Computed values

MACE-MPA-0 (machine-learned potential) gives Ni3Mo2Al in P4/mmm, no. 123 (remark: without LO-TO splitting) a highest-frequency Γ mode without LO–TO splitting of 291 1/cm.
PET-OMat-S (machine-learned potential) gives Cr3MnO8 in Cm (remark: without LO-TO splitting) a highest-frequency Γ mode without LO–TO splitting of 628 1/cm.
MACE-MPA-0 (machine-learned potential) predicts that Mg2SrUO6 in R-3, no. 148 (remark: without LO-TO splitting) has a highest-frequency Γ mode without LO–TO splitting of 697 1/cm.
MACE-MPA-0 (machine-learned potential) gives Nb6MoNi5 in Immm, no. 71 (remark: without LO-TO splitting) a highest-frequency Γ mode without LO–TO splitting of 227 1/cm.